DFT-PBEsol gives InAuTi4C2 (No. 187) a bulk modulus of 155 GPa.
DFT-PBEsol gives Mo4ZnGeC2 (P-6m2) a bulk modulus of 213 GPa.
PET-OMat-S (machine-learned potential) gives Sc7InN8 (Cmmm) a bulk modulus of 189 GPa.
DFT (LDA) gives MgGeN2 (R-3m) a bulk modulus of 215 GPa.
DFT-HSE06 predicts that MoYRa2O6 (No. 225) has a bulk modulus of 149 GPa.
GFN1-xTB (tight binding) predicts that SnPb5Te6 (No. 164) has a bulk modulus of 98 GPa.
DFT-PBEsol gives Ga2CaTe4 (No. 66) a bulk modulus of 30 GPa.
DFT-PBEsol predicts that FeMn2CrTa2 (No. 12) has a bulk modulus of 251 GPa.
DFT-r2SCAN gives half-Heusler BiPtSc a bulk modulus of 109 GPa.
DFT-PBEsol gives MoWNb2 (No. 35) a bulk modulus of 236 GPa.
rigid-ion Morse (force field) gives ZnCaO2 (No. 62) a bulk modulus of 124 GPa.
HSE06+D3(BJ) predicts that ThOHCl (No. 166) has a bulk modulus of 57 GPa.
DFT-HSE06 gives Ru3FeSc4 (No. 229) (remark: doubtful) a bulk modulus of 142 GPa.
SOGGA predicts that Sr4AgLi3As4 (No. 121) has a bulk modulus of 48 GPa.
PET-MAD-S 1.6+D3(BJ) (machine-learned potential) predicts that InAl3Te4 (P63mc) has a bulk modulus of 27 GPa.
DFT-PBEsol predicts that SnGa4Sb2Te (No. 121) has a bulk modulus of 47 GPa.